DFT results

compound; symmetry; system; functional; E_surf [J m⁻²]
Mg3WO6; R-3; (01-12) surface, ending in MgO2 over Mg; r²SCAN; 1.2
Ba2CoSi2O7; P-421m; (101) surface, ending in O (out of SiO3) over Ba, SiO2 (out of SiO3) and Co; r²SCAN+U; 0.9
CdZn7Se8; F-43m; (100) surface, ending in half a plane of Zn over 4 Se; r²SCAN; 0.5
BaCuSF (barium copper sulfide fluoride); P4/nmm; (100) face, terminated by BaCuSF over BaCuSF; r²SCAN; 0.5